First-principles data

- dissociation of adsorbed Si2Cl6 into adsorbed SiCl2SiCl3 and Cl on F-covered, Si-terminated tetragonal MoSi2(112) (12.1 F nm⁻²), cell cross-section 1.24 nm^2: r²SCAN+rVV10//rev-vdW-DF2 (remark: the same calculation in rev-vdW-DF2 missed its lab check on clean surfaces' barriers; the surface itself rearranges; the layer rearranges into a higher form than its reference, and a lower one may exist; may include a further rebuilding of the surface; the clean surface's value is doubtful; it binds differently on the clean surface) transition-state energy relative to that on the clean surface, both referenced to the gas phase 4.36 eV
- DB_As (back bonds to two Ga and one In) near the interface of Al2O3 with (110)-oriented In0.5Ga0.5As, 1.0 Å into the In0.5Ga0.5As from interface 1, the upper (110) face of In0.5Ga0.5As against Al2O3, total charge 0, reaction: among the atoms of As• + HF, a step that breaks As-H and forms As-H: r²SCAN+rVV10 (remark: one path at one site in one model; a more direct path may be much lower; not checked against measurements) energy of the transition state relative to the final state 2.19 eV
- stibnite Sb2S3 [Pnma], interstitial O, with the pure elements as reservoirs: HSE06 hybrid DFT (remark: a lower state may be missing; not checked against measurements) defect formation energy with E_F halfway between the VBM and CBM -0.66 eV, q minimizing the formation energy E_f(q) at E_F = E_g/2 above the VBM -2 e, formation energy at the VBM for charge state +4 -2.54 eV, formation energy at the VBM for charge state 0 -0.42 eV, formation energy at the VBM for charge state -2 1.17 eV
- HfZrO4 [Pc], Al on Hf's site next to Si on Hf's site, polar orthorhombic phase, Hf and Zr in alternate (001) planes, charge -1, atom: Si with 4 O at 1.64 to 1.69 Å, part of the defect: HSE06 ΔSCF on r²SCAN geometries (remark: such values missed their lab check; the frozen core may make Si's shifts 10 to 20% too large) Si 2p core-level binding energy shift relative to substitutional Si on the Hf site in charge state 0 -0.47 eV